Crystal	Space group	Case	Functional	Remark	Result
CoLaLi₂H₈	No. 164	-	r2SCAN	-	total magnetic moment per atom 0.0 μB per atom
Pd5Cd	C2/m	-	r2SCAN	the magnetic order is undecided	total magnetic moment per atom 0.1 μB per atom
SnPt₆Hf	No. 123	-	r2SCAN	-	ρ 18.79 g cm⁻³; energy above the convex hull of competing phases -1 meV atom⁻¹; cohesion energy 6.25 eV per atom; density of states at the Fermi level 0.23 per eV per atom
Zn₂₄S₂₃	No. 6	neutral zinc vacancy, in the zinc-rich limit	LDA	-	E_f 0.7 eV
Ga₂Cs₂Te₅	No. 15	-	r2SCAN+rVV10	-	ρ 4.77 g cm⁻³; energy above the convex hull of competing phases 17 meV atom⁻¹; cohesion energy 3.02 eV per atom
Ag₄Hg₄V₃O₁₆As	No. 36	-	r2SCAN	-	G-modulus 14 GPa; modulus of elasticity 39 GPa
K₂GeSe₃	No. 14	-	HSE06	-	computed bandgap energy 2.7 eV
ReBeON₂H	No. 160	-	r2SCAN+rVV10	-	formation energy per atom -1.2 eV per atom